First-principles data

Q: What does HSE06 give for interstitial B in ZrSiO4 [I41/amd]?
A: The distance from the B atom to its nearest neighbour, O (charge +3) is 1.47 Å, the distance from the B atom to its nearest neighbour, O (charge +1) is 1.40 Å, the distance from the B atom to its nearest neighbour, O (charge -1) is 1.34 Å and the distance from the B atom to its nearest neighbour, O (charge -3) is 1.44 Å.